Calculated properties

| formula | case | method | remark | result |
|---|---|---|---|---|
| formation of [Ga(C₂H₄NO₂)(H₂O)₄]²⁺ and 2 H₂O from [Ga(H₂O)₆]³⁺ and C₂H₄NO₂⁻ in aqueous solution | ligand, in any protonation state: glycinate | ωB97M-V/SMD//B3LYP-D4 with no outer waters | this method missed its lab check; the method's mean absolute error on like measurements is 8.1 log units | log10 of the binding constant at 25 °C 21.9; standard Gibbs energy of reaction at 25 °C -124.9 kJ/mol |
| the aqueous equilibrium [Ru(H2O)6]³⁺ + CHN4⁻ ⇌ [Ru(CH2N4)(OH)(H2O)4]²⁺ + H2O | ligand, in any protonation state: tetrazolate | ωB97M-V/SMD//B3LYP-D4 with 12 explicit outer waters | this method missed its lab check; the method's mean absolute error on like measurements is 1.8 log units | log10 of the binding constant at 25 °C 10.2; standard Gibbs energy of reaction at 25 °C -58.4 kJ/mol |
| the aqueous equilibrium [Co(H2O)6]³⁺ + C2H4NO2⁻ ⇌ [Co(C2H4NO2)(H2O)4]²⁺ + 2 H2O | ligand, in any protonation state: glycinate | ωB97M-V/C-PCM//B3LYP-D4 with no outer waters | the same calculation in ωB97M-V/SMD missed its lab check | log10 of the binding constant at 25 °C 41.6 |
| binding of the C₂H₂N₃⁻ anion to [Sn(H₂O)₅]²⁺ yielding [Sn(C₂H₃N₃)(OH)(H₂O)₂]⁺ + 2 H₂O in water | ligand, in any protonation state: 1,2,4-triazole | DLPNO-CCSD(T)/CBS//B3LYP-D4 plus ωB97M-V/SMD solvation with no outer waters | the same calculation in ωB97M-V/SMD missed its lab check; the method's mean absolute error on like measurements is 9.5 log units | log10 of the binding constant at 25 °C 16.7 |
| reaction [CoF₅(H₂O)]²⁻ + F⁻ ⇌ [CoF₆]³⁻ + H₂O in aqueous solution | - | PBE0-D3(BJ)/SMD//B3LYP-D4 with no outer waters | the same calculation in ωB97M-V/SMD missed its lab check; the method's mean absolute error on like measurements is 8.8 log units; a species may have a lower form | log10 of the binding constant at 25 °C 4.4 |
| the aqueous equilibrium [ZrF(H2O)7]³⁺ + F⁻ ⇌ [ZrF2(H2O)6]²⁺ + H2O | - | ωB97M-V/SMD//B3LYP-D4 with no outer waters | this method missed its lab check; the method's mean absolute error on like measurements is 8.1 log units | log10 of the binding constant at 25 °C 27.2; standard Gibbs energy of reaction at 25 °C -155.0 kJ/mol |
| the aqueous equilibrium [In(H2O)6]³⁺ + C7H5O2⁻ ⇌ [In(C7H5O2)(H2O)5]²⁺ + H2O | ligand, in any protonation state: benzoate | r²SCAN-D4/SMD//B3LYP-D4 with 12 explicit outer waters | the same calculation in ωB97M-V/SMD missed its lab check; the method's mean absolute error on like measurements is 1.9 log units | log10 of the binding constant at 25 °C 5.3 |
| Sc(HO₂)₂(H₂O)₄+ + HO₂- = Sc(HO₂)₃(H₂O)₃ + H₂O (aqueous) | ligand, in any protonation state: peroxide | ωB97M-V/C-PCM//B3LYP-D4 with no outer waters | the same calculation in ωB97M-V/SMD missed its lab check | log10 of the binding constant at 25 °C 17.5 |
| aqueous-phase ligand substitution [Sr(H₂O)₉]²⁺ + SO₄²⁻ → [Sr(SO₄)(H₂O)₇] + 2 H₂O | ligand, in any protonation state: sulfate | ωB97M-V/C-PCM//B3LYP-D4 with no outer waters | the same calculation in ωB97M-V/SMD missed its lab check | log10 of the binding constant at 25 °C 10.1 |
| reaction of [Ir(NH₃)₅(H₂O)]³⁺ with NH₃ in water to yield [Ir(NH₃)₆]³⁺ and H₂O | - | ωB97M-V/SMD//B3LYP-D4 with 12 explicit outer waters | this method missed its lab check; the method's mean absolute error on like measurements is 1.8 log units | log10 of the binding constant at 25 °C 7.6; standard Gibbs energy of reaction at 25 °C -43.1 kJ/mol |
| the aqueous equilibrium [Pd(H2O)4]²⁺ + C3H3N2⁻ ⇌ [Pd(C3H4N2)(OH)(H2O)2]⁺ + H2O | ligand, in any protonation state: pyrazole | ωB97M-V/C-PCM//B3LYP-D4 with no outer waters | the same calculation in ωB97M-V/SMD missed its lab check | log10 of the binding constant at 25 °C 36.9 |
| binding of the C₅H₇O₂⁻ anion to [Hg(H₂O)₆]²⁺ yielding [Hg(C₅H₇O₂)(H₂O)]⁺ + 5 H₂O in water | ligand, in any protonation state: acetylacetonate | DLPNO-CCSD(T)/CBS//B3LYP-D4 plus ωB97M-V/SMD solvation with no outer waters | the same calculation in ωB97M-V/SMD missed its lab check; the method's mean absolute error on like measurements is 9.5 log units | log10 of the binding constant at 25 °C 29.5 |